Computed values

According to HSE06, hexagonal BiPbRb (space group P6₃mc, no. 186) (biaxial ε∥ = +3%, (112̄0) plane) has an atomic volume of 44.8 Å³/atom.

At the PBEsol+SOC level, cubic CoTi (space group Pm3̄m, no. 221) (-3.6% strain along [111], no Poisson relaxation) (remark: doubtful) shows a highest spin magnetic moment among all atomic sites of 0.591 μ_B.

According to LDA, triclinic C₅₁H₃₃Cl₃O₄S₄ (space group P1, no. 1) has an electron band mass of 5.35 m_e.

According to HSE06, trigonal Nb₃RuC₂N₂ (space group P3m1, no. 156) has an E_f of -0.41 eV/atom.